First-principles data

Q: What does r2SCAN meta-GGA give for an N vacancy with 2 F atoms added near the interface between Si$_{3}$N$_{4}$ and the polar faces of Al$_{0.25}$Ga$_{0.75}$N (1.4 Å inside Al$_{0.25}$Ga$_{0.75}$N from interface 1, where its (0001) metal face meets Si$_{3}$N$_{4}$) (remark: one site in one model; not checked against measurements)?
A: The passivation reaction energy (negative if exothermic) exchanging atoms with F2 molecules (Fermi level at mid-gap of Al0.25Ga0.75N) is -7.55 eV and the passivation reaction energy (negative if exothermic) from 2 HF, releasing H2 (Fermi level at mid-gap of Al0.25Ga0.75N) is -1.91 eV.

Task: estimate the HISS result for Sn on Ga's site with added F near the interface of amorphous HfO2 on amorphous InGaZnO4 (2.9 Å into the amorphous InGaZnO4 from interface 1) (remark: one site in one model; its depth differs with its charge; not checked against measurements).
Answer: passivation reaction energy (negative if exothermic) exchanging atoms with F2 molecules (Fermi level at mid-gap of amorphous InGaZnO4) -2.18 eV and passivation reaction energy (negative if exothermic) from HF, releasing 1/2 H2 (Fermi level at mid-gap of amorphous InGaZnO4) 0.86 eV

Task: estimate the HISS result for an O vacancy with added 2 F near the interface of SiO2 on Si(001) (model 2) (depth in Si = 0.8 Å, relative to interface 1) (remark: one site in one model; not checked against measurements).
Answer: passivation reaction energy (negative if exothermic) exchanging atoms with F2 molecules (Fermi level at mid-gap of Si) -7.66 eV and passivation reaction energy (negative if exothermic) from 2 HF, releasing H2 (Fermi level at mid-gap of Si) -1.58 eV

Task: estimate the HISS result for the arsenic vacancy with 2 added fluorine atoms near the interface of Al$_{2}$O$_{3}$ on Ga-terminated GaAs(001) (GaAs side, 1.7 Å from interface 1, i.e. the upper (001) face of GaAs with cation termination meeting Al$_{2}$O$_{3}$) (remark: one site in one model; the defect moves or rebonds away from this site; includes a wider rearrangement of the stack; a lower state of another sort isn't counted; not checked against measurements).
Answer: passivation reaction energy (negative if exothermic) exchanging atoms with F2 molecules (Fermi level at mid-gap of GaAs) -8.72 eV and passivation reaction energy (negative if exothermic) from 2 HF, releasing H2 (Fermi level at mid-gap of GaAs) -2.64 eV

Task: estimate the HSE06 hybrid DFT result for (V_O + F) near the interface of GaN(0001) with overlying Al$_{2}$SiO$_{5}$ (N-face (000$\bar{1}$) GaN/a-Al$_{2}$SiO$_{5}$ interface 2, 1.1 Å into the Al$_{2}$SiO$_{5}$) (remark: one site in one model; a lower structure may be missing; not checked against measurements).
Answer: passivation reaction energy (negative if exothermic) exchanging atoms with F2 molecules (Fermi level at mid-gap of GaN) -4.38 eV and passivation reaction energy (negative if exothermic) from HF, releasing 1/2 H2 (Fermi level at mid-gap of GaN) -1.47 eV

Q: What does HISS give for V_O with added F near the a-La$_{2}$O$_{3}$/a-SiO$_{2}$ interface (6.1 Å into the a-La$_{2}$O$_{3}$ from interface 1) (remark: one site in one model; a nearby site is lower; a lower state of another sort isn't counted; a lower structure may be missing; includes a wider rearrangement of the stack; not checked against measurements)?
A: The passivation reaction energy (negative if exothermic) exchanging atoms with F2 molecules (Fermi level at mid-gap of amorphous La2O3) is -5.41 eV and the passivation reaction energy (negative if exothermic) from HF, releasing 1/2 H2 (Fermi level at mid-gap of amorphous La2O3) is -2.36 eV.